With r²SCAN, we obtain for double perovskite Sr₂MgOsO₆ a width of the clear window above the lowest plasmon of 1.53 eV, a width of the hyperbolic range of photon energy of 0.00 eV, a chroma C* of 13, a lightness L* of 50, a redness a* of 1 and a yellowness b* of -13.

Calculations on Bi2 Te1 Y3 (space group Immm, no. 71) with r2SCAN+rVV10 yield a width of the clear window above the lowest plasmon of 0.01 eV, a width of the hyperbolic range of photon energy of 0.00 eV, a chroma C* of 2, a lightness L* of 67, a redness a* of -1 and a yellowness b* of -2.

Calculations on S2 Sc3 Se1 (space group Immm, no. 71) with r²SCAN yield a width of the clear window above the lowest plasmon of 0.69 eV, a width of the hyperbolic range of photon energy of 0.00 eV, a chroma C* of 48, a lightness L* of 79.8, a redness a* of -2 and a yellowness b* of 48.

Calculations on B1 S5 Ta4 (space group C2/m, no. 12) with r²SCAN yield a width of the clear window above the lowest plasmon of 0.00 eV, a width of the hyperbolic range of photon energy of 0.69 eV, a chroma C* of 3, a lightness L* of 73.2, a redness a* of -1 and a yellowness b* of -3.

With r2SCAN+rVV10, we obtain for S5 Y4 (space group I4/m, no. 87) a width of the clear window above the lowest plasmon of 0.94 eV, a width of the hyperbolic range of photon energy of 0.00 eV, a chroma C* of 37, a lightness L* of 34, a redness a* of 36 and a yellowness b* of -8.

Calculations on Cl2 H1 Sc2 (space group P-3m1, no. 164) with r²SCAN yield a width of the clear window above the lowest plasmon of 0.25 eV, a width of the hyperbolic range of photon energy of 0.27 eV, a chroma C* of 52, a lightness L* of 73, a redness a* of -25 and a yellowness b* of 45.